Calculated properties

## monoclinic zirconium(IV) oxide (P2_1/c), Ta replacing Zr next to Sc replacing Zr (TaZr–ScZr), charge +1, spin 1/2, about C1 symmetry, nucleus: Zr with 7 O at 2.06 to 2.23 Å, 2.2 Å from the atom with the most spin
DD-PBE0 on HSE06 geometries results
remark: the isotropic part lacks core polarization
axial hyperfine parameter b of ⁹¹Zr (defined by A∥ = a + 2b): 0.58 MHz